Calculated properties

The niobium–vacancy complex (NbZr–VZr) in m-zirconium dioxide (q = -3) was studied in r²SCAN (remark: such values missed their lab check, which had only other elements), where its initial-state shift in Zr 3d core-electron binding energy (ΔCEBE) from its perfect-crystal value, for a single atom 3.3 Å from the defect center equals -0.44 eV, its initial-state shift in Zr 3d core-electron binding energy (ΔCEBE) from its perfect-crystal value, for a single atom 3.6 Å from the defect center equals -0.84 eV, its initial-state shift in Zr 3d core-electron binding energy (ΔCEBE) from its perfect-crystal value, for a single atom 4.3 Å from the defect center equals -0.75 eV and its initial-state shift in Zr 3d core-electron binding energy (ΔCEBE) from its perfect-crystal value, for a single atom 4.5 Å from the defect center equals -0.53 eV.
Within r²SCAN, the carbon–gallium complex (CO–GaHf) in ordered Hf₀.₅Zr₀.₅O₂ (Pc) (ferroelectric orthorhombic phase with alternating (001) planes of Hf and Zr, q = +3, at the O site neighboring 2 Zr at 2.04–2.16 Å and 1 Hf at 2.13 Å) (remark: such values missed their lab check, which had only other elements) is found to have an initial-state shift in Zr 3d core-electron binding energy (ΔCEBE) from its perfect-crystal value, for a single atom 3.2 Å from the defect center of 0.40 eV, an initial-state shift in Zr 3d core-electron binding energy (ΔCEBE) from its perfect-crystal value, for a single atom 3.3 Å from the defect center of 0.77 eV, an initial-state shift in Hf 4f core-electron binding energy (ΔCEBE) from its perfect-crystal value, for a single atom 3.8 Å from the defect center of 0.44 eV and an initial-state shift in Zr 3d core-electron binding energy (ΔCEBE) from its perfect-crystal value, for a single atom 3.9 Å from the defect center of 0.42 eV.